Simulation summary

According to PET-OMat-S+D3(BJ) (machine-learned potential), cadmium incorporated on the aluminum sublattice (Cd_{Al}) in johachidolite (CaAlB₃O₇) (substituted fraction x = 1/4) has a substitution energy of 7.0 eV.